DFT results

## OH/H-terminated Ge(100)-(2×1) (one of each per dimer, all OH on one side of the row), etch step (*Ge)2(*GeH)Ge(OH) + HF(g) + HF(g) → (*Ge)2GeF(OH) + *GeH2 + HF(g) (HF breaking the Ge-Ge dimer bond, with a second HF as the proton's relay), at the Ge that starts bonded to O at 1.80, Ge at 2.44, Ge at 2.45 and Ge at 2.51 Å, whose 2.51 Å bond breaks, 1.28 nm² cell
transition-state theory on RPBE//r²SCAN+rVV10 results
remark: r2SCAN+rVV10 missed its lab check on barriers; the relay never takes the proton
log10 of the forward rate constant (s⁻¹) at 25 °C, starting from the adsorbed reactant: -13.6
log10 of the forward rate constant (s⁻¹) at 250 °C, starting from the adsorbed reactant: -1.8
log10 of the forward rate constant (s⁻¹) at 600 °C, starting from the adsorbed reactant: 4.6

## silanol-terminated alpha-quartz SiO2 (0001) surface, 9.7 OH nm⁻², all geminal, etch step (*O)SiF3 + HF(g) + iPrOH(g) → *OH + CH3(CH(CH3)(OH))(g) + SiF4(g) (HF breaking the last Si-O back bond, with iPrOH as the proton's relay; once the site has reacted with 1 HF), 1.44 nm² cell
transition-state theory on r²SCAN+rVV10 results
remark: this method missed its lab check on barriers; the products lie above the transition state
base-10 logarithm of the forward rate constant in s⁻¹ at 25 °C, with the adsorbed state as the initial state: -6.0
base-10 logarithm of the forward rate constant in s⁻¹ at 250 °C, with the adsorbed state as the initial state: 1.1
base-10 logarithm of the forward rate constant in s⁻¹ at 600 °C, with the adsorbed state as the initial state: 5.0

## β-Si3N4(0001) with 6.0 NH2 and 6.0 NH per nm², reaction N-SiH2(NHtBu)* + N → N-SiH(NHtBu)* + NH (hydrogen abstraction by a radical; following N-H* + SiH2(NHtBu)2 → N-SiH2(NHtBu)* + tBuNH2; the grafted Si is bonded to one NH of the surface), 1.50 nm² cell
transition-state theory on rev-vdW-DF2//r²SCAN+rVV10 results
remark: not checked against measurements
log_10 k(300 °C) for barrier crossing by the adsorbed reactant (k in s⁻¹): 10.6
log_10 k(400 °C) for barrier crossing by the adsorbed reactant (k in s⁻¹): 10.9